First-principles data

formula; space group; system; method; remark; maximum zone-center phonon frequency (no LO-TO splitting) [1/cm]
Hg₅CdS₄Te₂; P3m1, No. 156; -; SOGGA; without LO-TO splitting; 274
Ga₃In₃P₄Sb₂; P3m1, No. 156; +4.5% [11-20]/[1-100] shear strain; PET-OMat-S (machine-learned potential); without LO-TO splitting; 336
PbSnSeTe; Pmm2, No. 25; -; GGA-PBEsol; without LO-TO splitting; 105
NbTa₂N₃; P-62c, No. 190; -; GGA-PBEsol; without LO-TO splitting; 686